Simulation summary

Compound, System, Functional, Remark, Core-level Ru 3d5/2 binding-energy shift (relative to the substrate's own line) [eV]
clean RuAl(110), "surface Ru atom (bonded to H, 6 Al and 4 Ru; level with the adsorbate-free surface's top heavy atom; one of 2 alike) beside reacted HF (split into F (on Al and Ru) and H (on Ru)), coverage 1.00 per nm²", PBEsol ΔSCF on r2SCAN+rVV10 geometries, "its lab check passed, but had no case like this; other products may be lower", -0.05